InAlO [Cc], spin polarisation off | DFT (r2SCAN) | formation energy: -1.8 eV per atom